| Compound | Symmetry | Case | Method | Remark | Calculated band gap [eV] |
|---|---|---|---|---|---|
| PbCdTe2 | P3m1 | - | HSE03 | - | 1.20 |
| Sr2TiRuO6 | I4/m | constrained to the Sr2HfRuO6 lattice | vdW-DF | - | 0.00 |
| In3GaSbAs3 | Pm | -2.25% biaxial strain in the (001) plane, other dimensions held | HSE03 | doubtful: the step to a band edge, which was taken from another method's bands, may not hold here | 0.00 |
| perovskite KMgF3 | Pm-3m | - | HSE06@PBE | - | 9.53 |